Task: estimate the PBEsol result for cobalt aluminum germanide (Co4Al3Ge) (Pmmm) (-1% strain applied along the [001] axis).
Answer: V/N 11.3 A^3/atom